{"compound": "monoclinic AgZn2AlSe3S", "space_group": "Cm", "method": "r2SCAN meta-GGA", "V/N [Å³/atom]": 23}
{"compound": "monoclinic Ba2CaPbSe4", "space_group": "P2/m", "method": "LDA (VWN)", "theoretical min. direct gap [eV]": 2.125}